DFT results

Calculations on tetragonal lithium thulium oxide (I4₁/amd) with DFT-r2SCAN yield an electronic contribution to the dielectric constant of 3.51, a lowest optic-mode frequency ω_opt,min of 120 cm-1, a max. Gamma-point phonon frequency (incl. LO/TO splitting) of 696 cm-1 and a vibrational frequency of lithium moving in phase with its own copies of 290 cm-1. Calculations on tetragonal cesium zinc phosphide (CsZnP) (P4/nmm) with r²SCAN+rVV10, averaged at 300 K yield a direction-averaged hole mass of 0.54 m₀. With DFT-r2SCAN, we obtain for hexagonal NaTiO(BO₃) (P6̄c2) an E_f of -2.77 eV atom⁻¹. Calculations on cotunnite-type SrH2 (Pnma) with the Bethe-Salpeter equation (on r²SCAN's bands) yield a lowest singlet exciton binding energy from the Bethe–Salpeter equation of 0.842 eV, a first bright exciton energy above S1 of 0.000 meV, an E(first non-dark singlet) − E(S1) of 0.000 meV, a total oscillator strength f_tot of the first bright exciton of 7.39 per nm³, a lowest bright exciton oscillator strength for optimally polarised light of 22.2 per nm³ and an E(S1) − E(T1) of 242.7 meV. Calculations on tetragonal DyRh₂Sn intermetallic (I4/mmm) with PBEsol, at 300 K with vibrations yield a PBEsol volume at 300 K including vibrational effects of 17.71 A^3/atom. With DFT-HSE06, we obtain for hexagonal yttrium oxysulfide an E_f of -3.38 eV atom⁻¹. With PET-OMAD, Reuss's bound at 300 K (on a structure that the potential relaxed and DFT didn't), we obtain for tetragonal Li₄PtH₂F₂ (I4/mmm) a MLIP-predicted bulk modulus (Reuss average) at 300 K of 31 GPa. Calculations on half-Heusler ZrPdSn with DFT-HSE06 yield a theoretical smallest valence-to-conduction band separation at the same k-point of 1.46 eV. Calculations on cubic Sc₂NiZn intermetallic (Fm3̄m) with phonons alone in PBEsol, at 300 K yield an electron mean free path λ (300 K) of 4.2 nm. Calculations on rhombohedral lithium strontium magnesium silicide (Li₂SrMg₂Si₂) (R3̄m) with DFT-r2SCAN yield a ρ_calc of 2.32 g/cm3, an energy above the convex hull of competing phases of -6 meV/atom, a cohesive energy of the solid of 2.90 eV atom⁻¹ and a density of states at the Fermi level of 0.02 per eV per atom. Calculations on monoclinic Pr₂MgPd₄Ag₂ intermetallic (C2/m) with a learned potential, quasi-harmonic to first order, on a structure that the potential relaxed and DFT didn't yield an αL (directional avg., 300 K, ML potential) of 15.5 ppm/K, a MLIP-predicted mean CLTE, 300 K to 1000 K of 15.8 ppm/K, a Grüneisen γ (300 K, ML potential) of 2.10 and a MLIP-predicted isochoric thermal pressure coefficient at 300 K of 4.39 MPa/K. With DFT-r2SCAN, we obtain for cubic magnesium germanide (Mg₇Ge₄) (P4̄3m) an rms group velocity of electrons at the Fermi energy of 4.31 10⁵ m/s.